{"compound": "Y2TaNbO8", "space_group": "P-1, #2", "method": "r2SCAN", "remark": "doubtful: the cell and its end members may not have kept one structure", "energy of mixing from YNbO4 and YTaO4 in the P21/c structure [meV/atom]": 0.119}